Pd5PbAs [P4/mmm]; r²SCAN, Reuss's bound at 300 K; bulk modulus in the Reuss approximation at T = 300 K from the r2SCAN meta-GGA: 136.1 GPa
Co3Ga2Ge [Cmmm], (131) facet; r2SCAN; E_surf: 1.34 J m-2
Zn5Se4S [R3m]; r²SCAN+rVV10; ΔEf: -0.85 eV atom⁻¹
Tb4Mg3Co2 [P2/m]; r2SCAN (remark: 4f moments left out); magnetic moment: 0.00 μB per atom